Calculated properties

When GeTe (germanium(II) telluride) (space group R3m, #160) (polar rhombohedral structure, in tension along [10-1-1], other stresses relaxed) is calculated with r2SCAN (remark: on a k-mesh that may miss the band edges), the calculated band gap (at 0% tensile strain) is 0.59 eV, the calculated band gap (at 1% tensile strain) is 0.58 eV, the calculated band gap (at 2.5% tensile strain) is 0.53 eV, the calculated band gap (at 5% tensile strain) is 0.45 eV, the calculated band gap (at 5.6% tensile strain) is 0.42 eV and the calculated band gap (at 6.2% tensile strain) is 0.39 eV.